Computed values

Ruddlesden–Popper Co2La3O7 by r2SCAN+rVV10 (remark: doubtful) → DOS near E_F (about ±0.4 eV) 0.166 states/eV per atom, DOS spin polarization near E_F 52.62 %, highest spin moment of any atom 0.579 Bohr magnetons
orthorhombic GeTe, under 2 GPa pressure by LAK → DOS near E_F (about ±0.4 eV) 0.183 states/eV per atom